First-principles data

monoclinic Cu2CdGeSe2S2 (C2), Sm substituting for Cd (Sm_Cd), in the growth that favours it most
functional: r²SCAN with HSE06 band edges
formation energy with Fermi level at valence band top (charge +1): 0.83 eV
formation energy with Fermi level at valence band top (charge 0): 2.02 eV
formation energy with Fermi level at valence band top (charge -1): 3.76 eV